First-principles data

compound	space group	case	theory	remark	result
Ag$_2$MnAsS$_4$	I$\bar{4}$, tetragonal	-	DFT (r2SCAN)	has imaginary modes	most imaginary phonon frequency -28 cm-1
Ca(OH)$_2$ (calcium hydroxide)	C2/c, monoclinic	hole-type charge carriers	r2SCAN+SOC	-	Seebeck coefficient at 300 K (doping 1e+18 per cm³) 665 μV/K; Seebeck coefficient at 300 K (doping 1e+19 per cm³) 467 μV/K; Seebeck coefficient at 300 K (doping 1e+20 per cm³) 276 μV/K; Seebeck coefficient at 300 K (doping 1e+21 per cm³) 127 μV/K
NaNiAsO4	R-3	-	r2SCAN+U and HSE06	-	highest polar longitudinal frequency 960 cm-1
CoCr(BO$_3$)$_2$	R$\bar{3}$, rhombohedral	at 600 K	r2SCAN+U	-	lattice thermal conductivity within one 100 nm grain (a) 15 W/(m K); lattice thermal conductivity within one 100 nm grain (b) 15 W/(m K); lattice thermal conductivity within one 100 nm grain (c) 13 W/(m K)
Ca$_6$Sn$_2$ON	Fm$\bar{3}$m, cubic	-	DFT (r2SCAN)	-	resistivity rise at 300 K 0.37 % per K; resistivity at 77 K 5.7 μΩ cm; resistivity of 8nm wire along best of three axes at 300 K 59 μΩ cm; current weighted mean free path at 300 K 9.0 nm; Drude lifetime at 300 K 16 fs; electronic thermal conductivity by Wiedemann Franz at 300 K 20 W/(m K)
SmBr$_3$ (samarium(III) bromide)	Cmcm, orthorhombic	-	r2SCAN+rVV10	-	highest mode slope 0.1 cm-1/GPa; highest mode Gruneisen parameter 0.01; least Gruneisen parameter of modes from 50 cm-1 0.01; bulk modulus 22 GPa
IrSiTe	P2$_1$/c, monoclinic	-	DFT (r2SCAN)	-	mean on site force constant (Ir) 290 N/m; mean on site force constant (Si) 208 N/m; mean on site force constant (Te) 193 N/m
Rh(SO$_4$)F	P$\bar{1}$, triclinic	-	r2SCAN+SOC	The undoped crystal's own electrons and holes change the coefficient by 10 μV/K or more up to 10¹⁸ per cm³ at 900 K, and the second set's often at heavier doping and lower temperature too. Those values hang on the gap, and on giving electrons and holes the same relaxation time. r2SCAN usually makes a gap too narrow. HSE06 gives these bands a gap of 3.23 eV	undoped conductivity over relaxation time (900 K) 0.0010 ×10¹⁸ per Ω m s
In4AsP3	P-43m	-	r2SCAN and r2SCAN+rVV10	signs depend on the cell's orientation	electrons' part of the Pockels coefficient (r41) 3.65 pm/V
HoSI	Pmmn, orthorhombic	at 600 K	r2SCAN+rVV10	-	lattice thermal conductivity 1.1 W/(m K); isotopically pure lattice thermal conductivity 1.1 W/(m K); lattice thermal conductivity in 100 nm grains 0.92 W/(m K); lattice thermal diffusivity 0.87 mm²/s; isochoric heat capacity 1.22 MJ/(m³ K); heat capacity weighted anharmonic linewidth percent of frequency 4.7
CdZn4Te4Se	Imm2	holes	HSE06+SOC	-	Seebeck coefficient at 300 K (doping 1e+18 per cm³) 423 μV/K; Seebeck coefficient at 300 K (doping 1e+19 per cm³) 242 μV/K; Seebeck coefficient at 300 K (doping 1e+20 per cm³) 108 μV/K; Seebeck coefficient at 300 K (doping 1e+21 per cm³) 26 μV/K
CaSn$_3$S$_4$	Pm, monoclinic	-	r2SCAN+rVV10 and r2SCAN	-	strongest Raman line 137 cm-1; strongest Raman line percent of area 18; strongest Raman line efficiency 42000 ×10⁻⁹ per cm per sr; total Raman efficiency 230000 ×10⁻⁹ per cm per sr; mean electronic permittivity 13.43
monoclinic silicon pyrophosphate	P2$_1$/c, monoclinic	free carriers (electrons)	r2SCAN+SOC	-	Seebeck coefficient at 900 K (doping 1e+18 per cm³) -550 μV/K; Seebeck coefficient at 900 K (doping 1e+19 per cm³) -352 μV/K; Seebeck coefficient at 900 K (doping 1e+20 per cm³) -166 μV/K
Pd$_3$Bi$_2$S$_2$	C2/m, monoclinic	hole-type charge carriers	r2SCAN+SOC	The undoped crystal's own electrons and holes change the coefficient by 10 μV/K or more up to 10²¹ per cm³ at 300 K, up to 10²¹ at 600 K and up to 10²¹ at 900 K, and the second set's often at heavier doping and lower temperature too. Those values, of which some even have their sign reversed, hang on the overlap, and on giving electrons and holes the same relaxation time. r2SCAN can close a real gap. HSE06 gives these bands no gap	Seebeck coefficient at 300 K (doping 1e+18 per cm³) -6 μV/K; Seebeck coefficient at 300 K (doping 1e+19 per cm³) -6 μV/K; Seebeck coefficient at 300 K (doping 1e+20 per cm³) -7 μV/K; Seebeck coefficient at 300 K (doping 1e+21 per cm³) -11 μV/K
Cu$_3$TaSe$_2$S$_2$	Cmm2, orthorhombic	-	DFT (r2SCAN)	-	elastic constant (C11) 80.9 GPa; elastic constant (C12) 31.5 GPa; elastic constant (C13) 16.4 GPa; elastic constant (C22) 70.0 GPa; elastic constant (C23) 15.8 GPa; elastic constant (C33) 88.3 GPa
Ca$_2$MnN$_3$	C2/c, monoclinic	-	DFT (r2SCAN)	without LO-TO splitting	highest zone-center phonon frequency 936 cm-1